Computed values

## benitoite-type BaSi₄O₉
r²SCAN0 results
calculated least direct gap: 7.51 eV
calculated band gap with spin-orbit coupling: 7.29 eV
density: 3.86 g/cm³
energy above competing phases: 7 meV/atom

## HfTaN2 (P4/mmm)
DFT (r2SCAN) results
density: 14.53 g/cm³
energy above competing phases: 218 meV/atom
cohesive energy: 7.41 eV/atom
states at Fermi level: 0.38 per eV per atom

## monoclinic KNb₃O₈ (potassium triniobate) (P2₁/c, No. 14)
Boltzmann equation in r²SCAN results
share of the lattice thermal conductivity that is tunnelling between modes at 300 K by the Boltzmann equation in r2SCAN: 31.40 %
ratio of the lattice thermal conductivity in r2SCAN at 300 K in the best direction to that in the worst: 2.24
lattice thermal conductivity in r2SCAN at 300 K in the worst direction: 1.41 W/(m K)
mean width of the phonons, as a share of their frequency, in r2SCAN at 300 K: 2.8 %
mean lattice thermal conductivity at 300 K by the Boltzmann equation in r2SCAN: 2.20 W/(m K)

## KVO2(SO4) (P212121)
r²SCAN+U results
bulk modulus: 30 GPa

## Sc6N5 (C2/m)
DFT (r2SCAN) results
resistivity at 300 K of a square wire 8 nm wide in r2SCAN, with any correction for spin-orbit coupling: 43.4 μΩ cm
Drude lifetime of the electrons at 300 K in r2SCAN, with any correction for spin-orbit coupling: 28.4 fs
phonon-limited resistivity at 77 K by Ziman's formula in r2SCAN, with any correction for spin-orbit coupling: 0.54 μΩ cm
plasma energy in r2SCAN, with any correction for spin-orbit coupling: 3.03 eV
rise of the phonon-limited resistivity with temperature at 300 K in r2SCAN, with any correction for spin-orbit coupling: 0.521 % per K
ratio of the highest to the lowest resistivity by direction in r2SCAN, with any correction for spin-orbit coupling: 1.28

## Cd3ZnS4 (P-43m)
HSEsol results
formation energy: -0.8 eV/atom

## rhombohedral Ni₂GaSbO₆ (R3, No. 146)
r²SCAN+U results
magnetic moment: 0.0 μB/atom

## CaCu5-type SrCu5 (P6/mmm), (30-31) surface
DFT (r2SCAN) results
work function: 3.4 eV